Calculated properties

SevenNet-0 (machine-learned potential) predicts that O_i^0 in orthorhombic LaTaN2O (Pbcm, #57) (vs. pure elements, 40 atoms/cell) has a formation energy of -0.13 eV.

DFT-r2SCAN predicts that V_Pt^0 in tetragonal ordered W0.5Mo0.5Pt (P4/mmm, #123) (vs. pure elements, 32 atoms/cell) has a formation energy of 2.87 eV.

DFT-PBEsol gives S_i^0 in orthorhombic Rb2CoNi2S4 (Fmmm, #69) (vs. pure elements, 36 atoms/cell) a formation energy of 0.60 eV.

DFT (LDA) predicts that a neutral As vacancy (site 3 of 4) in InAl5P2As4 (Pm) (24-atom cell, from the pure elements) (remark: doubtful: it includes the strain energy of another functional's geometry) has a formation energy of 3.28 eV.

DFT-HSE06 gives Si_i^0 in hexagonal Mg3Y3PtSi2 (P-62m, #189) (vs. pure elements, 27 atoms/cell) (remark: doubtful: it includes the strain energy of another functional's geometry) a formation energy of 2.31 eV.

DFT-r2SCAN predicts that a neutral Y vacancy in Y2RhPd (P4/mmm) (32-atom cell, from the pure elements) (remark: doubtful) has a formation energy of 2.71 eV.

PET-OMat-S (machine-learned potential) gives a neutral Zr vacancy (13-fold site) in Zr6RhSb2 (P31m) (27-atom cell, from the pure elements) a formation energy of 2.48 eV.

DFT-PBEsol predicts that V_S^0 in trigonal Pu2O2S (P-3m1, #164) (vs. pure elements, 30 atoms/cell) has a formation energy of 4.05 eV.

r²SCAN+rVV10 gives V_Na^0 (site 5 of 5) in triclinic Na4NiTeO6 (P-1, #2) (vs. pure elements, 48 atoms/cell) a formation energy of 3.39 eV.

MACE-MPA-0 (machine-learned potential) predicts that V_Ir^0 (site 2 of 2) in orthorhombic Y2Ir4RhB4 (Fmmm, #69) (vs. pure elements, 33 atoms/cell) has a formation energy of 2.91 eV.

PET-OMat-S (machine-learned potential) predicts that a neutral Cu interstitial in Ga4AsSb3 (P-4m2) (32-atom cell, from the pure elements) has a formation energy of 1.14 eV.

SevenNet-0 (machine-learned potential) gives V_O^0 (3-fold site) in monoclinic NaBiHf2O6 (C2/m, #12) (vs. pure elements, 30 atoms/cell) a formation energy of 4.77 eV.